DFT results

DD-PBE0 run on O interstitial in 2:1:3 (In:Ga:Zn) amorphous In-Ga-Zn oxide (remark: a learned potential made the glass; not checked against measurements; it may sooner change its charge at some sites; a lower hop is often missed; the sites that gave a value needn't be typical) finished: standard deviation over sites of the lowest single-hop barrier (charge -2, the spare oxide ion moves on) = 0.48 eV
HISS run on H interstitial in 1:2:4 (Ga:Sn:Zn) amorphous Ga-Sn-Zn oxide (remark: a learned potential made the glass; not checked against measurements) finished: standard deviation over sites of the lowest single-hop barrier (charge +1, the proton moves to another O) = 0.28 eV, standard deviation over sites of the lowest single-hop barrier (charge -1, H moves among the metals) = 0.48 eV
HISS run on amorphous InGaZnO₄ with an O vacancy, quenched at a rate of 270 K/ps (remark: a learned potential made the glass; not checked against measurements) finished: standard deviation over sites of the lowest single-hop barrier (charge +2, the vacancy moves) = 0.29 eV
r2SCAN meta-GGA run on interstitial Cl in amorphous Ga-Zn oxide (Ga:Zn = 1:2) (remark: a learned potential made the glass; not checked against measurements; a lower hop is often missed; one hop doesn't show how mobile it is) finished: standard deviation over sites of the lowest single-hop barrier (charge -1, Cl moves to another place) = 0.36 eV